DFT results

Formula & System & Theory & Remark & Percolation barrier for diffusion through the glass, measured from the deepest site [eV] \\
\hline
H-containing amorphous SiBCN (8 at.% H, simulated as Si28B24N54C8H10) & one NO molecule, at one cell's bottleneck, in a ring of 5 Si, 2 B and 7 N atoms, centred 1.27 Å from the nearest atom of the undisturbed glass, closest contact N to H 2.08 Å & PBE0-D3(BJ) on r2SCAN+rVV10 geometries & not checked against measurements; the glass is a bond-switching model; the search can miss sites where the gas takes an electron or reacts; for the intact gas, which may also react with the glass; a structure isn't fully relaxed; another electronic state may be lower & 1.07 \\
a-TiSi2O6 & one CO molecule, at one cell's bottleneck, in a ring of 2 Ti, 4 Si and 6 O atoms, centred 1.91 Å from the nearest atom of the undisturbed glass, closest contact O to O 2.55 Å & r2SCAN on r2SCAN+rVV10 geometries & not checked against measurements; a learned potential made the glass; counted from a lower form of the glass & 1.27 \\
a-Nb2O5 & one triplet O2 molecule, at one cell's bottleneck, in a ring of 8 Nb and 8 O atoms, centred 1.94 Å from the nearest atom of the undisturbed glass, closest contact O to O 2.37 Å & PBE0-D3(BJ) on r2SCAN+rVV10 geometries & not checked against measurements; a learned potential made the glass; bonds of the glass change; the search can miss sites where the gas takes an electron or reacts; a lower path may be missing; counted from a lower form of the glass & 2.03 \\